First-principles data

We ran r2SCAN+rVV10 on (3-aminopropyl)triethoxysilane adsorbed on amorphous HfO2 with 6.7 OH per nm² (molecularly adsorbed at 0.42 per nm²) (remark: one small patch, and a learned potential made the glass) and found that its shortest bond from adsorbate N to surface Hf is 2.42 Å, its minimum H-bond length, surface O-H···O (H···acceptor distance) is 1.87 Å, its largest change in Si–O bond distance upon adsorption is 0.023 Å, its largest change in C–O bond distance upon adsorption is 0.019 Å and its largest change in Si–C bond distance upon adsorption is -0.015 Å.